Q: What does r2SCAN+rVV10 with HSE06 band edges give for BiBrTe on HfSe2 (remark: this method failed a lab check: barrier for holes)?
A: The valence band offset (bottom layer relative to the top layer) is -0.008 eV.

Task: estimate the r2SCAN+rVV10 with HSE06 band edges result for GaGeTe on GeSe (remark: this method failed a lab check: barrier for holes).
Answer: valence band offset (bottom layer relative to the top layer) 0.377 eV

Task: estimate the r2SCAN+rVV10 with HSE06 band edges result for a bilayer with GeH on top of BiTeBr (remark: unreliable, as it has next to no gap; this method failed a lab check: barrier for holes).
Answer: valence band offset (bottom layer relative to the top layer) -1.800 eV

Task: estimate the r2SCAN+rVV10 with HSE06 band edges result for BiTeCl on phosphorene (remark: unreliable, as it has next to no gap; this method failed a lab check: barrier for holes).
Answer: valence band offset (bottom layer relative to the top layer) 1.762 eV